{"compound": "single Al adatom on Si(100)-(2×1), with one OH and one H on each dimer, and every OH on the same side of the row", "method": "transition-state theory on PBEsol with r2SCAN+rVV10's prefactor", "remark": "the same calculation in r2SCAN+rVV10 missed its lab check on barriers; the adatom is only metastable, as it can react with the surface; the search for paths was incomplete", "adatom hop rate per path along the easy diffusion direction at 25 °C [s⁻¹]": 930000, "adatom hop rate per path along the easy diffusion direction at 100 °C [s⁻¹]": 2.3e+07, "adatom hop rate per path along the easy diffusion direction at 250 °C [s⁻¹]": 8.9e+08, "adatom hop rate per path along the easy diffusion direction at 400 °C [s⁻¹]": 6.7e+09}
{"compound": "amorphous InGaZnO4 (cooled at 3 K/ps)", "system": "Ga atom (bonded to 6 O at 1.92 to 2.13 Å), defect-free, quenched sample 6", "method": "HSE06 on r2SCAN geometries", "remark": "such values missed their lab check; a learned potential made the glass", "NQCC C_Q for Ga-71 [MHz]": 13.9}
{"compound": "elementary step MoOCl₄* → MoCl₄* + O* on NH-covered Mo(321) with 10.8 preadsorbed NH per nm²", "system": "cell cross-section 1.11 nm^2", "method": "RPBE//rev-vdW-DF2", "remark": "the layer rearranges into a higher form than its reference, and a lower one may exist; only an estimate, as no saddle converged", "transition-state level on the energy profile, with the gas-phase reactant as zero [eV]": -1.13}
{"compound": "OH/H-terminated Ge(100)-(2×1) (one of each per dimer, all OH on the same side of the dimer row)", "system": "band of the N-C stretch of CH2 bonded to C and N (mixed with the C-C stretch of CH3 bonded to C; rock of CH3 bonded to C; 2 modes per cell) at the reacting site after the step O-H* + Hf(NEtMe)4 → O-Hf(NEtMe)3* + HNEtMe, supercell cross-section 1.3 nm²", "method": "PBEsol", "remark": "the product may have lower forms", "⟨d⟩ of the stretching bonds [angstrom]": 1.454}
{"compound": "rutile tin dioxide", "space_group": "P4₂/mnm", "system": "Tc at the Sn position (Tc_Sn), charge +1, spin 1, about C2h symmetry, nucleus: Sn with 6 O at 2.05 to 2.13 Å, 3.2 Å from the atom with the most spin, mean of 2 alike", "method": "DD-PBE0 on HSE06 geometries", "∫(ρ↑ − ρ↓) dV over the atom's Voronoi cell [electrons]": 0.014}
{"compound": "amorphous SiOₓ with x = 1.5 (modelled as Si44O66)", "system": "one He atom, at one cell's bottleneck, in a ring of 7 Si and 6 O atoms, centred 2.16 Å from the nearest atom of the undisturbed glass, closest contact He to O 2.34 Å", "method": "PBE0-D3(BJ) on r2SCAN+rVV10 geometries", "remark": "not checked against measurements; the glass is a bond-switching model", "permeation activation energy E_P (maximum along the most favorable pathway through the glass, measured from the free gas) [eV]": 0.33, "diffusion barrier (highest point on the lowest-barrier path through the glass, relative to the lowest-energy site) [eV]": 0.38}
{"compound": "F on O's site in amorphous In-Ga-Zn oxide (In:Ga:Zn = 1:2:1)", "method": "r2SCAN", "remark": "a learned potential made the glass; not checked against measurements; the sites that gave a value needn't be typical", "standard deviation over sites of the Fermi level, counted upwards from the conduction band minimum, at which the ion takes two electrons and parts into a neutral O vacancy and a distant ion (charge +1) [eV]": 0.22}
{"compound": "reaction Hf(NH2)(Cp)* → Hf(NH2)* + (Cp)* on Hf/N-terminated HfN(100)", "method": "rev-vdW-DF2", "remark": "this method puts whole depositions too far uphill", "reaction energy for separately adsorbed reactants and products [eV]": 1.31}
{"compound": "polar orthorhombic (Pca21) HfO2 with S on 3.12% of the anion sites", "system": "stress-free, Hf32O62S2 cell", "method": "r2SCAN+rVV10", "density [g/cc]": 10.444, "effective frequency of the polar lattice vibrations [1/cm]": 301}
{"compound": "reaction Cu(P(CH3)3)Cp(g) + 2 AlH3(N(CH3)3)(g) → CuAl(s) + AlCp(g) + 2 N(CH3)3(g) + P(CH3)3(g) + 3 H2(g)", "method": "optB88-vdW//rev-vdW-DF2", "remark": "this method missed its lab check, putting depositions too far uphill", "electronic reaction energy ΔE_r [eV]": 0.23, "free energy change of the reaction at 200 °C, 1 bar of each gas [eV]": -2.26, "free energy change of the reaction at 300 °C, 1 bar of each gas [eV]": -2.73, "free energy change of the reaction at 400 °C, 1 bar of each gas [eV]": -3.21}
{"compound": "orthorhombic TiSi₂ (titanium disilicide)", "space_group": "Fddd", "system": "Bi at the Si position (Bi_Si)", "method": "r2SCAN", "partial charge on bismuth from Bader analysis [e]": -0.43, "Bi site moment, m(Bi) [μB]": 0, "relaxation volume [Å³]": 14.3, "nearest Bi–Ti separation [angstrom]": 2.65, "nearest Bi–Si separation [angstrom]": 2.74}
{"compound": "one oxygen atom introduced into the amorphous Ni₅₀Ta₅₀ structure", "system": "averaged over cells, excluding ZPE", "method": "RPBE on rescaled r2SCAN geometries", "remark": "not checked against measurements; for H in metallic glasses such barriers are mostly above the measured ones; a learned potential made the glass", "E_a,perm (per atom, vs. triplet O₂ gas) [eV]": -1.38}